Simulation summary

According to r2SCAN+rVV10, one H2O molecule in a-C:H with a hydrogen content of 36 at.% (simulation cell C96H54) (transition state at the bottleneck of one cell, ring of 17 C atoms, centered 1.56 Å from the nearest atom of the unperturbed glass, shortest contact O–H 1.92 Å) (remark: the glass is a bond-switching model; for the intact gas, which may also react with the glass) has a harmonic vibrational frequency of the guest's 7th highest mode with the glass atoms frozen of 310 cm-1 and a harmonic vibrational frequency of the guest's 8th highest mode with the glass atoms frozen of 280 cm-1.
At the r2SCAN+rVV10 level, one H2 molecule in low-density amorphous SiO2 (at the transition state in the bottleneck of one simulation cell, centered 3.24 Å from the nearest atom of the unperturbed glass, shortest contact H···O 2.95 Å) (remark: the glass is a bond-switching model; the top is approximate, as no saddle converged) shows an ω_harm of the guest (highest mode, fixed host) of 4380 cm-1 and a 2nd highest harmonic vibrational wavenumber of the guest in the rigid glass of 140 cm-1.
At the r2SCAN+rVV10 level, one CH4 molecule in OSG network (SiCOH) of composition Si32C16O48H32 whose bridging units are 25% CH2 (at the saddle point, passing through a ring of 8 Si, 2 C and 6 O at one cell's bottleneck, centered 1.49 Å from the nearest atom of the glass before gas insertion, closest approach H to H 2.07 Å) (remark: the glass is a bond-switching model) shows a harmonic vibrational frequency of the guest's 13th highest mode with the glass atoms frozen of 210 cm-1 and a harmonic vibrational frequency of the guest's 14th highest mode with the glass atoms frozen of 200 cm-1.
According to r2SCAN+rVV10, one He atom in ZrSiO4 in the amorphous state (lowest-energy interstitial site of one cell, centre 2.78 Å from the nearest pristine host atom, shortest contact with the host He···O 2.79 Å, static configuration) (remark: a learned potential made the glass) has an ω_harm of the guest (highest mode, fixed host) of 170 cm-1 and a 2nd highest harmonic vibrational wavenumber of the guest in the rigid glass of 90 cm-1.
According to r2SCAN+rVV10, one Xe atom in Si36N22C28H54 model of a-SiCN:H at 39 at% H (at the limiting constriction of one cell, ringed by 13 Si, 10 C and 3 N atoms, centre 1.63 Å from the nearest atom of the unperturbed matrix, nearest contact Xe–H at 2.60 Å, in the transition state) (remark: the glass is a bond-switching model) has an ω_harm of the guest (highest mode, fixed host) of 130 cm-1 and a 2nd highest harmonic vibrational wavenumber of the guest in the rigid glass of 100 cm-1.
At the r2SCAN+rVV10 level, one HCl molecule in Si4O5N2 in the amorphous state (lowest-energy interstitial site of one cell, centre 3.09 Å from the nearest pristine host atom, shortest contact with the host H···O 1.89 Å, static configuration) (remark: a learned potential made the glass; for the intact gas, which may also react with the glass) shows an ω_harm of the guest (highest mode, fixed host) of 2680 cm-1, a 2nd highest harmonic vibrational wavenumber of the guest in the rigid glass of 450 cm-1, a 3rd highest harmonic frequency from the guest-only partial Hessian of 400 cm-1, a harmonic vibrational frequency of the guest's 4th highest mode with the glass atoms frozen of 130 cm-1, a harmonic vibrational frequency of the guest's 5th highest mode with the glass atoms frozen of 70 cm-1 and a harmonic vibrational frequency of the guest's 6th highest mode with the glass atoms frozen of 30 cm-1.
According to r2SCAN+rVV10, one CH4 molecule in amorphous silicon oxycarbide with 9% C and no H (modelled as Si42C10O64) (at one cell's lowest site, centred 3.49 Å from the nearest atom of the undisturbed glass, closest contact H to O 2.76 Å, at rest) (remark: the glass is a bond-switching model) has a harmonic vibrational frequency of the guest's 7th highest mode with the glass atoms frozen of 1320 cm-1, a harmonic vibrational frequency of the guest's 8th highest mode with the glass atoms frozen of 1310 cm-1, a harmonic vibrational frequency of the guest's 9th highest mode with the glass atoms frozen of 1310 cm-1, a harmonic vibrational frequency of the guest's 10th highest mode with the glass atoms frozen of 180 cm-1, a harmonic vibrational frequency of the guest's 11th highest mode with the glass atoms frozen of 110 cm-1 and a harmonic vibrational frequency of the guest's 12th highest mode with the glass atoms frozen of 90 cm-1.
At the r2SCAN+rVV10 level, one Cl2 molecule in non-crystalline SiOCN with 11 atom % H (represented by Si40O40N18C10H14) (lowest-energy interstitial site of one cell, centre 3.25 Å from the nearest pristine host atom, shortest contact with the host Cl···H 2.90 Å, static configuration) (remark: the glass is a bond-switching model; for the intact gas, which may also react with the glass) shows an ω_harm of the guest (highest mode, fixed host) of 550 cm-1, a 2nd highest harmonic vibrational wavenumber of the guest in the rigid glass of 100 cm-1, a 3rd highest harmonic frequency from the guest-only partial Hessian of 70 cm-1, a harmonic vibrational frequency of the guest's 4th highest mode with the glass atoms frozen of 50 cm-1, a harmonic vibrational frequency of the guest's 5th highest mode with the glass atoms frozen of 50 cm-1 and a harmonic vibrational frequency of the guest's 6th highest mode with the glass atoms frozen of 40 cm-1.
At the r2SCAN+rVV10 level, one He atom in amorphous carbon-doped silicon oxide (SiCOH) with a methyl/Si molar ratio of unity (represented by Si22C22O33H66) (lowest-energy interstitial site of one cell, centre 2.59 Å from the nearest pristine host atom, shortest contact with the host He···H 2.67 Å, static configuration) (remark: the glass is a bond-switching model) shows an ω_harm of the guest (highest mode, fixed host) of 110 cm-1, a 2nd highest harmonic vibrational wavenumber of the guest in the rigid glass of 90 cm-1 and a 3rd highest harmonic frequency from the guest-only partial Hessian of 60 cm-1.
At the r2SCAN+rVV10 level, one HF molecule in fluorinated silicate glass (SiOF) containing 7 at.% F (Si36F8O68 cell) (at the transition state in the bottleneck of one simulation cell, within a ring of 6 Si and 6 O, centered 2.26 Å from the nearest atom of the unperturbed glass, shortest contact H···O 1.56 Å) (remark: the glass is a bond-switching model) shows an ω_harm of the guest (highest mode, fixed host) of 3470 cm-1, a 2nd highest harmonic vibrational wavenumber of the guest in the rigid glass of 820 cm-1, a 3rd highest harmonic frequency from the guest-only partial Hessian of 680 cm-1, a harmonic vibrational frequency of the guest's 4th highest mode with the glass atoms frozen of 310 cm-1 and a harmonic vibrational frequency of the guest's 5th highest mode with the glass atoms frozen of 220 cm-1.
At the r2SCAN+rVV10 level, one H2O molecule in amorphous Si2N2O (at one cell's lowest site, centred 2.05 Å from the nearest atom of the undisturbed glass, closest contact O to Si 1.91 Å, at rest) (remark: a learned potential made the glass; for the intact gas, which may also react with the glass) shows an ω_harm of the guest (highest mode, fixed host) of 3650 cm-1, a 2nd highest harmonic vibrational wavenumber of the guest in the rigid glass of 3500 cm-1, a 3rd highest harmonic frequency from the guest-only partial Hessian of 1540 cm-1, a harmonic vibrational frequency of the guest's 4th highest mode with the glass atoms frozen of 830 cm-1, a harmonic vibrational frequency of the guest's 5th highest mode with the glass atoms frozen of 630 cm-1 and a harmonic vibrational frequency of the guest's 6th highest mode with the glass atoms frozen of 470 cm-1.
At the r2SCAN+rVV10 level, one NH3 molecule in organosilicate glass (SiCOH) with CH3/Si = 2/3 (Si27C18O45H54 model) (lowest-energy interstitial site of one cell, centre 2.29 Å from the nearest pristine host atom, shortest contact with the host N···Si 2.03 Å, static configuration) (remark: the glass is a bond-switching model) shows an ω_harm of the guest (highest mode, fixed host) of 3550 cm-1, a 2nd highest harmonic vibrational wavenumber of the guest in the rigid glass of 3520 cm-1, a 3rd highest harmonic frequency from the guest-only partial Hessian of 3420 cm-1, a harmonic vibrational frequency of the guest's 4th highest mode with the glass atoms frozen of 1630 cm-1, a harmonic vibrational frequency of the guest's 5th highest mode with the glass atoms frozen of 1620 cm-1 and a harmonic vibrational frequency of the guest's 6th highest mode with the glass atoms frozen of 1300 cm-1.
At the r2SCAN+rVV10 level, one CO2 molecule in PSG with a cation fraction P/(P + Si) of 1/9 (model Si32P4O74) (lowest-energy interstitial site of one cell, centre 2.78 Å from the nearest pristine host atom, shortest contact with the host C···O 2.82 Å, static configuration) (remark: the glass is a bond-switching model) shows an ω_harm of the guest (highest mode, fixed host) of 2410 cm-1, a 2nd highest harmonic vibrational wavenumber of the guest in the rigid glass of 1350 cm-1, a 3rd highest harmonic frequency from the guest-only partial Hessian of 640 cm-1, a harmonic vibrational frequency of the guest's 4th highest mode with the glass atoms frozen of 640 cm-1, a harmonic vibrational frequency of the guest's 5th highest mode with the glass atoms frozen of 130 cm-1 and a harmonic vibrational frequency of the guest's 6th highest mode with the glass atoms frozen of 110 cm-1.
According to r2SCAN+rVV10, one Ar atom in amorphous HfO2 (at one cell's bottleneck, in a ring of 5 Hf and 5 O atoms, centred 1.59 Å from the nearest atom of the undisturbed glass, closest contact Ar to O 2.48 Å, at the transition state) (remark: a learned potential made the glass; bonds of the glass change; a lower path may be missing) has an ω_harm of the guest (highest mode, fixed host) of 300 cm-1 and a 2nd highest harmonic vibrational wavenumber of the guest in the rigid glass of 260 cm-1.
At the r2SCAN+rVV10 level, one NH3 molecule in Si44N62H26 supercell representing amorphous SiN:H with 20 at% H (lowest-energy interstitial site of one cell, centre 2 Å from the nearest pristine host atom, shortest contact with the host N···H 1.86 Å, static configuration) (remark: the glass is a bond-switching model; for the intact gas, which may also react with the glass) shows a harmonic vibrational frequency of the guest's 7th highest mode with the glass atoms frozen of 440 cm-1, a harmonic vibrational frequency of the guest's 8th highest mode with the glass atoms frozen of 360 cm-1, a harmonic vibrational frequency of the guest's 9th highest mode with the glass atoms frozen of 200 cm-1, a harmonic vibrational frequency of the guest's 10th highest mode with the glass atoms frozen of 130 cm-1 and a harmonic vibrational frequency of the guest's 11th highest mode with the glass atoms frozen of 110 cm-1.
According to r2SCAN+rVV10, one triplet O2 molecule in BPSG with an atomic ratio B:P:Si = 3:2:14 (modeled as Si28B6P4O75) (at one cell's bottleneck, in a ring of 4 Si, 1 B, 2 P and 7 O atoms, centred 1.82 Å from the nearest atom of the undisturbed glass, closest contact O to O 2.43 Å, at the transition state) (remark: the glass is a bond-switching model; the search can miss sites where the gas takes an electron or reacts) has an ω_harm of the guest (highest mode, fixed host) of 1600 cm-1, a 2nd highest harmonic vibrational wavenumber of the guest in the rigid glass of 290 cm-1, a 3rd highest harmonic frequency from the guest-only partial Hessian of 260 cm-1, a harmonic vibrational frequency of the guest's 4th highest mode with the glass atoms frozen of 220 cm-1 and a harmonic vibrational frequency of the guest's 5th highest mode with the glass atoms frozen of 190 cm-1.
According to r2SCAN+rVV10, one H2 molecule in amorphous Si3N4 (at one cell's lowest site, centred 2.46 Å from the nearest atom of the undisturbed glass, closest contact H to N 2.21 Å, at rest) (remark: a learned potential made the glass; for the intact gas, which may also react with the glass) has an ω_harm of the guest (highest mode, fixed host) of 4290 cm-1, a 2nd highest harmonic vibrational wavenumber of the guest in the rigid glass of 620 cm-1, a 3rd highest harmonic frequency from the guest-only partial Hessian of 560 cm-1, a harmonic vibrational frequency of the guest's 4th highest mode with the glass atoms frozen of 530 cm-1, a harmonic vibrational frequency of the guest's 5th highest mode with the glass atoms frozen of 400 cm-1 and a harmonic vibrational frequency of the guest's 6th highest mode with the glass atoms frozen of 260 cm-1.
At the r2SCAN+rVV10 level, one CH4 molecule in hydrogenated amorphous silicon carbide (SiC:H) with 42% H (modelled as Si40C44H60) (at one cell's lowest site, centred 2.35 Å from the nearest atom of the undisturbed glass, closest contact H to H 1.90 Å, at rest) (remark: the glass is a bond-switching model) shows a harmonic vibrational frequency of the guest's 7th highest mode with the glass atoms frozen of 1310 cm-1, a harmonic vibrational frequency of the guest's 8th highest mode with the glass atoms frozen of 1310 cm-1, a harmonic vibrational frequency of the guest's 9th highest mode with the glass atoms frozen of 1300 cm-1, a harmonic vibrational frequency of the guest's 10th highest mode with the glass atoms frozen of 310 cm-1, a harmonic vibrational frequency of the guest's 11th highest mode with the glass atoms frozen of 210 cm-1 and a harmonic vibrational frequency of the guest's 12th highest mode with the glass atoms frozen of 180 cm-1.
At the r2SCAN+rVV10 level, one Ne atom in SiO2 glass with six Si atoms per OH group (represented by Si36O75H6) (at the transition state in the bottleneck of one simulation cell, within a ring of 7 Si and 7 O, centered 2.15 Å from the nearest atom of the unperturbed glass, shortest contact Ne···O 2.52 Å) (remark: the glass is a bond-switching model) shows an ω_harm of the guest (highest mode, fixed host) of 240 cm-1 and a 2nd highest harmonic vibrational wavenumber of the guest in the rigid glass of 110 cm-1.
At the r2SCAN+rVV10 level, one He atom in amorphous GeS2 (at one cell's lowest site, centred 3.29 Å from the nearest atom of the undisturbed glass, closest contact He to S 3.29 Å, at rest) (remark: a learned potential made the glass) shows an ω_harm of the guest (highest mode, fixed host) of 120 cm-1 and a 2nd highest harmonic vibrational wavenumber of the guest in the rigid glass of 70 cm-1.
At the r2SCAN+rVV10 level, one N2 molecule in amorphous H12Si108 (a-Si:H, 10 at.% H) (lowest-energy interstitial site of one cell, centre 2.77 Å from the nearest pristine host atom, shortest contact with the host N···Si 2.77 Å, static configuration) (remark: a learned potential made the glass; for the intact gas, which may also react with the glass) shows an ω_harm of the guest (highest mode, fixed host) of 2340 cm-1, a 2nd highest harmonic vibrational wavenumber of the guest in the rigid glass of 230 cm-1, a 3rd highest harmonic frequency from the guest-only partial Hessian of 210 cm-1, a harmonic vibrational frequency of the guest's 4th highest mode with the glass atoms frozen of 150 cm-1, a harmonic vibrational frequency of the guest's 5th highest mode with the glass atoms frozen of 150 cm-1 and a harmonic vibrational frequency of the guest's 6th highest mode with the glass atoms frozen of 80 cm-1.
At the r2SCAN+rVV10 level, one He atom in Si46N32C26H28 model of a-SiCN:H at 21 at% H (lowest-energy interstitial site of one cell, centre 2.23 Å from the nearest pristine host atom, shortest contact with the host He···H 2.23 Å, static configuration) (remark: the glass is a bond-switching model) shows an ω_harm of the guest (highest mode, fixed host) of 140 cm-1.
At the r2SCAN+rVV10 level, one Cl2 molecule in threefold-coordinated (sp²) amorphous BN (lowest-energy interstitial site of one cell, centre 3.04 Å from the nearest pristine host atom, shortest contact with the host Cl···B 3.05 Å, static configuration) (remark: the glass is a bond-switching model; for the intact gas, which may also react with the glass) shows an ω_harm of the guest (highest mode, fixed host) of 500 cm-1, a 2nd highest harmonic vibrational wavenumber of the guest in the rigid glass of 150 cm-1, a 3rd highest harmonic frequency from the guest-only partial Hessian of 140 cm-1, a harmonic vibrational frequency of the guest's 4th highest mode with the glass atoms frozen of 100 cm-1, a harmonic vibrational frequency of the guest's 5th highest mode with the glass atoms frozen of 60 cm-1 and a harmonic vibrational frequency of the guest's 6th highest mode with the glass atoms frozen of 50 cm-1.
At the r2SCAN+rVV10 level, one H2O molecule in Ta2O5 in the amorphous state (lowest-energy interstitial site of one cell, centre 2.19 Å from the nearest pristine host atom, shortest contact with the host H···O 2.04 Å, static configuration) (remark: a learned potential made the glass; for the intact gas, which may also react with the glass) shows a harmonic vibrational frequency of the guest's 7th highest mode with the glass atoms frozen of 350 cm-1, a harmonic vibrational frequency of the guest's 8th highest mode with the glass atoms frozen of 260 cm-1 and a harmonic vibrational frequency of the guest's 9th highest mode with the glass atoms frozen of 240 cm-1.